At the DFT-LDA level, CdHg3Te4 (Pm-3m) shows a calculated density of 9.624 g/cm³, a mean nearest-neighbor separation of 2.978 Å, a lattice constant a of 5.956 Å, an average distance between Cd and its 6 nearest neighbours of 2.978 Å and an average distance between Hg and its 6 nearest neighbours of 2.978 Å.

According to DFT (PBE), the (0001) facet of hexagonal Mn-Ir compound Mn3Ir (P6_3/mmc, No. 194) (7.9-Å-thick slab) (remark: doubtful) has a calculated energy gap of 0.0 eV. In the lab, bulk Mn3Ir (L12 (AuCu3 type), Pm-3m) shows a band gap of 0 eV (metallic, no gap).

According to r2SCAN meta-GGA, Nb6BC3 (Amm2) has a calculated density of 8.208 g/cm³, a mean nearest-neighbor separation of 2.323 Å, a lattice constant a of 3.226 Å, a length of lattice vector b of 8.818 Å, a c of 8.596 Å and an average distance between each B atom and its closest neighbour of 2.219 Å.

At the r2SCAN meta-GGA level, a H atom occupying an O lattice site in α-Al2O3 (sublattice concentration 1/24) shows a net spin magnetization integrated over the cell of 1 μ_B and a highest spin moment of any atom of 0.052 μ_B.